When interstitial H in a heterostructure of monoclinic HfO₂(010) between TiN(001) electrodes carrying 7.5 extra O per square nanometre (2.1 Å from the terminating plane of the electrode at interface 1, density per area 9.4×10¹³ cm⁻²) is calculated with GGA-PBEsol (remark: one site in one model; only its sign was checked against measurements), the shift of the metal/oxide barrier for electrons (positive toward higher effective work function) is -0.01 eV.